Computed values

InSTe (P21), temperature: 900, bands: hse06, carriers: electrons, doping: 19 by strained cells' levels (r2SCAN, without spin-orbit coupling) => electron deformation potential 1.7 eV
Cu2Se2SiTe2Zn (C2), temperature: 600, bands: hse06, carriers: electrons, doping: 19 by strained cells' levels (r2SCAN, without spin-orbit coupling) => electron deformation potential 4.1 eV
CuGaMg2Se4 (I-42m) by strained cells' levels (r2SCAN, without spin-orbit coupling) => electron deformation potential 4.0 eV
Cd2OS (I-42d) by strained cells' levels (r2SCAN, without spin-orbit coupling) => electron deformation potential 2.6 eV
KTe2Y (R-3m) by strained cells' levels (r2SCAN, without spin-orbit coupling) => electron deformation potential 2.9 eV
HgMgSSe (P3m1), temperature: 900, bands: hse06, carriers: electrons, doping: 19 by strained cells' levels (r2SCAN, without spin-orbit coupling) => electron deformation potential 3.4 eV
InLi5S4 (Pmmn) by strained cells' levels (r2SCAN, without spin-orbit coupling) => electron deformation potential 1.0 eV
GaNaTe2 (I4/mcm) by strained cells' levels (r2SCAN, without spin-orbit coupling) => electron deformation potential 1.5 eV
AlGaO4Zn (Imma) by strained cells' levels (r2SCAN, without spin-orbit coupling) => electron deformation potential 7.9 eV
CaGa2S4 (Cccm) by strained cells' levels (r2SCAN, without spin-orbit coupling) => electron deformation potential 1.5 eV
MgNb2O6 (Pbcn) by strained cells' levels (r2SCAN, without spin-orbit coupling) => electron deformation potential 0.9 eV
Cd3STe2 (Cc), temperature: 600, bands: hse06, carriers: electrons, doping: 19 by strained cells' levels (r2SCAN, without spin-orbit coupling) => electron deformation potential 4.6 eV
AlCu2InSe4 (I-4) by strained cells' levels (r2SCAN, without spin-orbit coupling) => electron deformation potential 5.4 eV
warwickite BGaMgO4 by strained cells' levels (r2SCAN, without spin-orbit coupling) => electron deformation potential 6.8 eV
CuGa3As2Te2 (C2), temperature: 600, bands: hse06, carriers: electrons, doping: 19 by strained cells' levels (r2SCAN, without spin-orbit coupling) => electron deformation potential 6.0 eV
Cd5Te4S (R3m) by strained cells' levels (r2SCAN, without spin-orbit coupling) => electron deformation potential 3.4 eV
CaI4Sn (C2/m) by strained cells' levels (r2SCAN, without spin-orbit coupling) => electron deformation potential 1.9 eV
Cl2KO4Sb3 (Amm2) by strained cells' levels (r2SCAN, without spin-orbit coupling) => electron deformation potential 4.9 eV
InRbTe2 (I4/mcm) by strained cells' levels (r2SCAN, without spin-orbit coupling) => electron deformation potential 1.0 eV
stannite Cu2ZnGeS4 (I-42m) by strained cells' levels (r2SCAN, without spin-orbit coupling) => electron deformation potential 6.4 eV
O8SnW2 (P2/c) by strained cells' levels (r2SCAN, without spin-orbit coupling) => electron deformation potential 2.6 eV
Zn5Te4S (Imm2) by strained cells' levels (r2SCAN, without spin-orbit coupling) => electron deformation potential 5.5 eV
SiTe4Zn2 (I-42m) by strained cells' levels (r2SCAN, without spin-orbit coupling) => electron deformation potential 0.9 eV
BaCaSn (Pnma), temperature: 300, bands: hse06, carriers: electrons, doping: 19 by strained cells' levels (r2SCAN, without spin-orbit coupling) => electron deformation potential 2.8 eV